r2SCAN run on a-InGaZnO4 (cooling rate 270 K/ps), In atom (bonded to 5 O; 3.86 Å from the defect) at an O vacancy (charge 0; the missing O was bonded to 2 In and 1 Ga; nearest metals Ga at 1.7 Å, In at 2.0 Å, In at 2.5 Å, Zn at 2.9 Å and In at 3.0 Å) (remark: such values missed their lab check, which had only other elements; a learned potential made the glass) finished: ¹¹⁵In quadrupolar coupling constant C_Q = 77 MHz, quadrupolar asymmetry parameter ηQ = 0.88